| compound | symmetry | method | remark | magnetic moment per atom [μB/atom] |
|---|---|---|---|---|
| lithium ditungstate | C2/m | GGA-PBE | - | 0.00 |
| lithium copper vanadium oxide (Li₃Cu₃V₂O₈) | C2/c | r²SCAN | - | 0.00 |
| BeHBO₃ | Cc | r²SCAN | - | 0.00 |
| zinc indium tin nitride (ZnInSnN₃) | Cm | r2SCANh | - | 0.00 |
| MgSnF6 | R-3 | GGA-PBE | - | 0.00 |
| double perovskite Ca₂MnWO₆ | - | HSE | - | 0.00 |
| rubidium potassium oxide (RbKO) | R-3m | r²SCAN | - | 0.00 |
| yttrium nickel boride (YNi₄B) | P6/mmm | GGA-PBE | - | 0.00 |
| BaBe2(PO4)2 | P-3 | r²SCAN | - | 0.00 |
| gadolinium yttrium hydride (GdY₂H₄) | R-3m | r²SCAN | - | 1.16 |
| copper nickel sulfide (CuNi₂S₄) | Fd-3m | r2SCAN+rVV10 | - | 0.14 |
| LaMg3As3 | R-3 | r²SCAN | - | 0.00 |
| magnesium platinum hydride (Mg₄Pt₃H₂) | I4/mmm | r²SCAN | - | 0.00 |
| cesium lithium zinc selenide (CsLi₃Zn₂Se₄) | Imm2 | r²SCAN | - | 0.00 |
| Na8Pd9Pb3 | C2/m | r²SCAN | - | 0.00 |
| scandium aluminum oxide (Sc₃AlO₆) | R-3 | r²SCAN | - | 0.00 |
| Ba₂ThGeO₆ | Fm-3m | r²SCAN | - | 0.00 |
| rhodium chromium antimonide (Rh₂CrSb) | I4/mmm | GGA-PBE | - | 0.00 |
| sodium technetium chloride (Na₃TcCl₆) | R-3 | r²SCAN | the magnetic order is undecided | 0.00 |
| LuFeCo intermetallic | Imma | r²SCAN | - | 1.07 |
| MgTiBr4 | R-3m | r2SCAN+rVV10 | - | 0.00 |
| tantalum nickel boride (Ta₆Ni₅B₄) | Immm | GGA-PBE | - | 0.04 |
| O3-type sodium thiochromite | - | GGA-PBE | - | 0.00 |
| TlCu(SO₄)₂ | P-3 | r²SCAN | the magnetic order is undecided | 0.17 |